DFT results

## V_O near the orthorhombic Hf0.5Zr0.5O2(100)/amorphous SiO2 interface, 1.9 Å into the amorphous SiO2 from interface 1
TASK results
remark: one site in one model; the defect moves or rebonds away from this site; a nearby site is lower; a lower state of another sort isn't counted; the same calculation in HSE06 missed its lab check
CTL (+2/0) relative to the o-Hf0.5Zr0.5O2 VBM: 2.00 eV

## O vacancy decorated with 2 F atoms in the interfacial region of orthorhombic Hf0.5Zr0.5O2(100) on amorphous Al2O3, 0.0 Å into the amorphous Al2O3 from interface 1
TASK results
remark: one site in one model; a metastable level in HSE06; the same calculation in HSE06 missed its lab check
CTL (0/-1) relative to the o-Hf0.5Zr0.5O2 VBM: 4.98 eV
CTL (-1/-2) relative to the o-Hf0.5Zr0.5O2 VBM: 4.99 eV